[PBEsol+D3(BJ)] monoclinic K2LaBiS4 (P2/m, #10): calculated minimum direct band gap = 2.213 eV
[LDA] rhombohedral Ca2STe (R-3m, #166): calculated minimum direct band gap = 1.948 eV
[r2SCAN0] rhombohedral Al5Bi2AsSb2 (R3m, #160): calculated minimum direct band gap = 1.405 eV
[r2SCAN] tetragonal GaAl4As5 (I-4m2, #119): calculated minimum direct band gap = 1.822 eV